{"compound": "bare Co(0001)", "system": "surface Co atom (bonded to 9 Co, and to S of the adsorbate; 0.1 Å above the adsorbate-free surface's top heavy atom; one of 2 alike) beside intact adsorbed EtSH, coverage 1.19 per nm²", "method": "r2SCAN ΔSCF on r2SCAN+rVV10 geometries", "remark": "its lab check passed, but had no case like this; its calibration, in a metal, may not carry over; at best metastable, as a reacted form is lower; about the mean of a spin-split line", "Co 2p3/2 core-level binding energy relative to EF (calibrated against one experimental peak) [eV]": 778.35}
{"compound": "clean CoSi2(111) with the surface stacking sequence Si/Co/Si", "system": "surface Co atom (bonded to 7 Si, and to In of the adsorbate; 0.5 Å below the adsorbate-free surface's top heavy atom) beside intact adsorbed InCl3, θ = 0.91 nm⁻²", "method": "RPBE ΔSCF on r2SCAN+rVV10 geometries", "remark": "its lab check passed, but had no case like this; its calibration, in a metal, may not carry over; at best metastable, as a reacted form is lower", "Co 2p3/2 core-level binding energy relative to EF (calibrated against one experimental peak) [eV]": 778.58}